DFT results

MnP-type PtSi by LDA → density of states within about 0.4 eV of the Fermi energy 0.244 states/eV per atom